Simulation summary

thermal Ir ALD on Ir(211) with (EtCp)Ir(CHD) as the precursor and HCOOH as the co-reactant (doses: 10 Pa for 2 s then 100 Pa for 10 s, with 5 s purges, chd: 1,3-cyclohexadiene) was studied in a mean-field microkinetic model on rev-vdW-DF2 (worse than guessing on published processes) (remark: this model missed its lab check; every site acts as a step edge in the model; the precursor already loosens a ligand as it lands; the model has no sink for the precursor's carbon, so any that stays limits growth; no growth of Ir, with solid C favoured; that may be false, as this functional puts deposition too far uphill; a gap in growth may be false, as a full layer can jam in the model), where its net Ir growth per cycle (100 °C) equals 0.00 atoms/nm², its net Ir growth per cycle (200 °C) equals 0.00 atoms/nm² and its net Ir growth per cycle (300 °C) equals 0.0059 atoms/nm².